Simulation summary

With RPBE, we obtain for Al-substituting Si at the [001] symmetric tilt Σ5 (210) grain boundary in CsCl-type RuAl (one segregated atom for every 1.19 nm² of boundary) (remark: not checked against measurements) a Rice-Wang change in work of separation per solute atom, solute at its most stable site on either fracture surface (negative if embrittling) of 0.26 eV.
Calculations on an O atom (bonded to 1 Ga and 2 Zn; 3.39 Å from the defect) at an O vacancy holding two H (charge 0; as two H on metals; the missing O was bonded to 3 Ga; nearest metals Ga at 1.6 Å, Ga at 2.2 Å, Ga at 3.1 Å, Zn at 3.2 Å and Ga at 3.3 Å) in amorphous Ga-Zn-O with Ga:Zn = 2:1 with r²SCAN (remark: such values missed their lab check; a learned potential made the glass) yield a ¹⁷O C_Q of 2.86 MHz and an asymmetry η_Q of the quadrupole coupling tensor of 0.78.
With LAK on r2SCAN geometries, we obtain for a Ga atom (neighbours O at 1.81, 1.85, 1.88 and 1.94 Å; nearest metal Zn at 2.82 Å; 2.52 Å from the defect) at interstitial H (charge 0; as H on metal; nearest metals Zn at 1.8 Å, Zn at 1.8 Å, Ga at 2.5 Å, Zn at 2.9 Å and Zn at 3.0 Å) in amorphous In-Ga-Zn-O (In:Ga:Zn = 1:1:2) (remark: a learned potential made the glass; the structure isn't a minimum in HSE06; this form is never the stable one in HSE06) a s-orbital spin population in the atom's PAW sphere of -0.003 electrons, a p-projected spin density integrated over the atomic PAW sphere of -0.005 electrons and a net spin of d character in the atom's projector augmented-wave sphere of -0.001 electrons.
Calculations on bis(ethylcyclopentadienyl)ruthenium adsorbed on a full inhibitor layer of benzotriazole (bound by benzotriazole + NH2* → C6H4N3* + NH3; 3.4 per nm²) on a-Si₃N₄ surface bearing 4.3 NH₂ groups and 4.3 NH groups per nm² (1.16 nm² supercell, gas pressure 10 Pa) with transition-state theory on HSE06-D3(BJ)//r2SCAN+rVV10 (remark: not checked against measurements; one patch of a glass that a learned potential made; the slab has a lower form; with estimated vibrations) yield a log10 θ_eq of the intact molecule at 250 °C, neglecting reactions of -8.1.
Calculations on the Mg-vacancy pair (Mg_{Ga}–V_{N}) in α-GaN (charge +2, atom: Mg with 3 N at 1.96 to 1.97 Å, part of the defect) with r2SCAN ΔSCF (remark: such values missed their lab check, which had only other elements; the frozen core may make Mg's shifts 10 to 20% too large) yield a Mg 2p XPS chemical shift vs. Mg on the Ga site (q = -1) of 2.01 eV, an initial-state Mg 2p binding-energy shift with respect to the Mg_Ga defect with charge -1 of 1.99 eV and a core-hole screening contribution to the Mg 2p binding-energy shift with respect to substitutional Mg_Ga with charge -1 of 0.02 eV.
With r2SCAN-D4//ωB97X-D3(BJ), we obtain for the gas-phase dissociative ionization e⁻ + Si(SiH3)F3 → SiF3⁺ + SiH3 + 2 e⁻ (remark: not checked against measurements) a minimum energy thermochemically required for the reaction at 0 K of 12.52 eV.
Calculations on surface-bound TiI on (210)-oriented TiSi (silicon termination, axial lengths b < c < a) with rev-vdW-DF2 yield a q_ads (Bader) of 0.35 e, a work function shift on adsorption at 1 adsorbate per 0.97 nm² of -0.17 eV and an upper end of the adsorbate's harmonic vibrational spectrum of 267 cm⁻¹.
Calculations on O diffusing interstitially in TiSi₂ (Cmcm) (top of the minimum-energy path for diffusion along [001], 3 Si and 1 Ti in the coordination shell of O) with r²SCAN yield a QTAIM atomic charge q(O) of -1.75 e and a volume of the O atom's Bader basin of 10.3 Å3.
With r²SCAN, we obtain for F diffusing interstitially in B1 MgO (path: the lowest for long-range travel, charge +1) (remark: a rival form or path lies close; not checked against measurements) a migration energy E_m at ΔV/V_0 = -1.5% (hydrostatic) of 2.268 eV, a migration energy E_m at ΔV/V_0 = +1.5% (hydrostatic) of 2.251 eV, a diffusion barrier with -2% equibiaxial strain applied in the (001) plane (most favourable orientation) of 2.143 eV, a diffusion barrier with +2% equibiaxial strain applied in the (001) plane (most favourable orientation) of 2.056 eV, an E_m under [110] uniaxial stress at -1% strain (most favourable orientation) of 2.275 eV and an E_m under [110] uniaxial stress at +1% strain (most favourable orientation) of 2.192 eV.
Calculations on the reaction Cl* + H* → HCl(g) (recombinative desorption) at an adatom and the nearest rest atom (Ge-Cl and Ge-H) on otherwise clean adatom-terminated Ge(111)(2×2) (surface supercell of 1.66 nm²) with r2SCAN+rVV10 (remark: not checked against measurements) yield a net reaction energy to the desorbed, separated products of 1.46 eV, an energy of reaction to the adsorbed products (desorption not included) of 1.16 eV and an energy required to desorb the gaseous product of 0.30 eV.
With HSE06 on r2SCAN geometries (VASP), we obtain for As solute atom at an P lattice site, coherent TB on (111), in GaP (F4̄3m) (rotation twin boundary, defect charge 0, with respect to the same defect in the bulk) (remark: not checked against measurements) a site energy at 1.2 Å from the fault center toward the cation face (hexagonal stacking) of -0.008 eV and a site energy at 2.0 Å from the fault center toward the anion face (cubic stacking) of -0.001 eV.
Calculations on interstitial O at the coincidence interface of Al-terminated θ-CuAl2(001) with TiN(001) (one solute atom per 0.72 nm², matched at 1:4 surface cells, rotated by 0°, TiN strained by 0.3% and 0.3%) with RPBE (remark: not checked against measurements; an idealized interface, with no sites tried inside the TiN) yield an E_seg,min (bulk interstitial reference in CuAl₂, negative = bound) of -0.29 eV.
Calculations on an In atom (bonded to 6 O; 3.70 Å from the defect) at interstitial H (charge -1; as H on metal; nearest metals Zn at 1.6 Å, In at 2.0 Å, Zn at 2.3 Å, Zn at 2.8 Å and In at 3.3 Å) in amorphous In-Zn-O with In:Zn = 1:2 with r²SCAN (remark: such values missed their lab check, which had only other elements; a learned potential made the glass; usually not the lowest form at this charge) yield a ¹¹⁵In NMR quadrupolar coupling parameter C_Q of -221 MHz and an asymmetry η_Q of the quadrupole coupling tensor of 0.60.
Calculations on Pca2₁ ZrO₂ with 6.25% Ti on the cation sites ((001) film, +2% epitaxial strain, one Zr₃₀Ti₂O₆₄ SQS supercell) with LDA (remark: not checked against measurements) yield a cell length a of 5.305 Å, a b-axis lattice parameter of 5.095 Å and a cell length c of 4.958 Å.
With PBE0-D3(BJ) on r2SCAN+rVV10 geometries, we obtain for one H2 molecule in vitreous TiO₂ (remark: not checked against measurements; a learned potential made the glass; for the intact gas, which may also react with the glass; in some cells a lower path may be missing) a median E_a for permeation (highest transition state on the easiest route through the glass vs. the free gas, n = 5 cells) of 1.40 eV and a migration barrier from the lowest-energy site to the highest saddle point on the most favorable path through the glass, median across 5 simulation cells of 1.30 eV.
Calculations on Ruddlesden-Popper Sr3Ti2O7 with 1 Hf for Ti in 2 formula units (stress-free, space group C2) with PBEsol (remark: not checked against measurements; its symmetry isn't settled) yield a lowest zone-centre optical mode frequency (24-atom cell, LO–TO splitting neglected) of 17 cm⁻¹ and a frequency of the hardest optical Γ mode in the 24-atom cell with no LO-TO correction of 832 cm⁻¹.
With r2SCAN-D4//ωB97X-D3(BJ), we obtain for the gas-phase dissociation NiCl(NH2) → Ni(NH2) + Cl (remark: not checked against measurements) a bond dissociation energy at 0 K of 4.43 eV.
With r2SCAN+rVV10, we obtain for Cl-covered NiAl(110) at a coverage of 8.7 Cl atoms/nm², starting from the clean surface (cell area 0.92 nm²) (remark: from a provisional projection) an initial-state average ICOHP of the back bonds to Al left unbroken, for surface Ni that gains 1 added Cl neighbours of -1.56 eV and a mean ICOHP of the intact Ni–Al back bonds after modification, for surface Ni bonded to 1 added Cl of -1.46 eV.
With HSE06+D3(BJ)//r2SCAN+rVV10, we obtain for bare InP(110) (remark: a thin slab's edges, which may be those of its other face) a valence band maximum relative to the vacuum level of -5.60 eV and a conduction band minimum relative to the vacuum level of -3.91 eV.
Calculations on the aqueous-phase attack of the H₂F₃⁻ ion that cleaves the Si–N bond of Si(NHSiH₃)₂(OH)-NHSiH₃ (a cluster representing silicon nitride) (3 additional explicit H₂O, etchant at 1 mol L⁻¹, associative reaction path) with LC-ωPBE-D3(BJ)/SMD//B3LYP-D4 (remark: this method missed its lab check; in ωB97M-V/SMD it lies below a neighboring minimum, so is no barrier from that side) yield a Gibbs free energy of TS2 (Si–N bond cleavage) relative to the separated reactants at 25 °C of 14.5 kJ/mol.
With r²SCAN, we obtain for the (100) surface of Au (Fm-3m) (16.5 Å slab, relaxed in the 1×1 cell, cut between atomic planes 2.06 Å apart, for the outermost Au atom) an atomic displacement along the outward surface normal from the bulk-truncated position of -0.04 Å, an in-plane displacement from the bulk position of 0.00 Å, a net Bader charge of -0.04 e and a minimum Au-Au distance of 2.894 Å.
With r2SCAN+rVV10, we obtain for Mo(C6H6)2 adsorbed on a full inhibitor layer of butanethiol (bound by BuSH → C4H9S* + ½ H2; 5.9 per nm²) on bare Mo(110) (1.54 nm² cell) (remark: not checked against measurements; a structure isn't fully relaxed) a molecular ΔE_ads (negative for binding) of -0.38 eV.
With r2SCAN+rVV10, we obtain for the reaction O-H* + Ru(acac)3 → O-Ru(acac)2* + Hacac (Ru(acac)3 = tris(acetylacetonato)ruthenium) at a full inhibitor layer of (dimethylamino)trimethylsilane (bound by SiMe3(NMe2) + H* → SiC3H9* + C2H7N; 2.8 per nm²), less one molecule per cell, on amorphous SiO2 with 4.1 OH per nm² (1.45 nm² cell) (remark: not checked against measurements; one patch of a glass that a learned potential made; the slab has a lower form) an energy of the adsorbed products relative to the separated reactants of 0.05 eV and a ΔE_r for non-interacting reactants going to non-interacting products of 0.48 eV.
Calculations on MoF6 adsorbed on amorphous WO3 with 4.1 OH per nm² (a model of tungsten's native oxide) (1.46 nm² cell) with rev-vdW-DF2//r2SCAN+rVV10 (remark: not checked against measurements; one patch of a glass that a learned potential made) yield a molecular ΔE_ads (negative for binding) of -0.39 eV.
With PBE0-D3(BJ)//ωB97X-D3(BJ), we obtain for the gas-phase ion-pair formation e⁻ + S(OMe)2 → S(OMe)⁻ + OCH3⁺ (rearranged) + e⁻ (remark: not checked against measurements) a minimum energy thermochemically required for the reaction at 0 K of 8.37 eV.
Calculations on the exchange reaction TiCl₄(g) + SiH(CH₃)₃(g) → TiHCl₃(g) + SiCl(CH₃)₃(g) with PW6B95-D3(BJ)//ωB97X-D3(BJ) (remark: not checked against measurements) yield a ΔH of reaction at 298 K of 59.8 kJ/mol.
With HSE06, we obtain for P on S's site in free-standing monolayer PdS2 (pentagonal) (remark: a hybrid suits the metal reservoir poorly; a lower bound, as the guest's own compounds aren't counted; not checked against measurements) a charge-neutral formation energy, S-rich limit, P from black phosphorus of 0.57 eV and a charge-neutral formation energy, Pd-rich limit, P from black phosphorus of -0.07 eV.
Calculations on an isolated pair of neutral Se and I atoms (lowest electronic state found, classical scattering by the repulsive part of the potential, by centre-of-mass energy) with scalar-relativistic LDA (remark: not checked against measurements) yield a momentum-transfer cross section at 100 eV of 5.12 Å², a momentum-transfer cross section at 300 eV of 3.19 Å², a momentum-transfer cross section at 1000 eV of 1.76 Å² and a momentum-transfer cross section at 3000 eV of 0.920 Å².
With ωB97M-V/C-PCM//B3LYP-D4, we obtain for the reaction of the F⁻ anion with SiF₃–OSi(OH)₃ (model compound for SiO₂) that cleaves the Si–O linkage in water (3 additional explicit H₂O, etchant at 1 mol L⁻¹, associative reaction path) (remark: this method missed its lab check) a Gibbs free energy of the reactant complex relative to the separated reactants at 25 °C of 6.2 kJ/mol, a relative free energy ΔG of the adduct IM1 at 25 °C (separated reactants taken as zero) of -47.9 kJ/mol, a ΔG(separated reactants → transition state 2) for forming the Si–O bond at 25 °C of -23.3 kJ/mol, a ΔG of the second intermediate vs. separated reactants (adduct, 25 °C) of -37.0 kJ/mol, a Gibbs free energy change at 25 °C from the separated reactants to the third transition state (3 H transfers) of 1.3 kJ/mol and a ΔG(INT3, adduct) vs. separated reactants at 25 °C of -17.9 kJ/mol.
With HSE06, we obtain for vacant O site near the boundary between non-crystalline HfO₂ and non-crystalline In₃GaZn₂O₈ (6.4 Å from interface 1 in a-In₃GaZn₂O₈, coordinated by 1 Ga, 2 In and 1 Zn) (remark: one site in one model; shallow levels aren't counted; a lower structure may be missing) a stable charge state across the a-In₃GaZn₂O₈ band gap of 2 e.
With ωB97M-V//ωB97X-D3(BJ), we obtain for the gas-phase dissociative ionization e⁻ + PH2(NHtBu) → PH(NHtBu) + H⁺ + 2 e⁻ (remark: not checked against measurements) a minimum energy thermochemically required for the reaction at 0 K of 16.64 eV.
Calculations on the reaction MoO2Cl2 → MoOCl2* + O* at a full inhibitor layer of (dimethylamino)trimethylsilane (bound by SiMe3(NMe2) → SiC5H14N* + ½ H2; 2.0 per nm²) on bare Co(0001) (1.47 nm² cell) with rev-vdW-DF2//r2SCAN+rVV10 (remark: not checked against measurements; its electronic state is in doubt) yield a TS energy relative to separated reactants of -1.47 eV, an activation barrier from the adsorbed state of 0.90 eV and a ΔE‡ shift of the TS level by the inhibitor (inhibited − uninhibited, best site on each) of -0.01 eV.